First-principles data

HfTiCN [R3m] by r2SCAN (remark: metallic, and in good metals electrons carry most of the heat) -> electronic thermal conductivity LσT at room temperature (Wiedemann–Franz) 50 W m⁻¹ K⁻¹, K/G 1.35, speed of longitudinal sound waves 7.41 km/s, v<sub>t</sub> 4.52 km/s, mean sound velocity v<sub>m</sub> 4.99 km/s, Debye temp. 669 K, glass limit of κ<sub>lat</sub> 1.9 W m⁻¹ K⁻¹
ZrSc<sub>4</sub>N<sub>4</sub> [I4/m] by r2SCAN (remark: metallic, and in good metals electrons carry most of the heat) -> electronic thermal conductivity LσT at room temperature (Wiedemann–Franz) 27 W m⁻¹ K⁻¹, K/G 1.41, speed of longitudinal sound waves 8.58 km/s, v<sub>t</sub> 5.17 km/s, mean sound velocity v<sub>m</sub> 5.72 km/s, Debye temp. 726 K, glass limit of κ<sub>lat</sub> 1.9 W m⁻¹ K⁻¹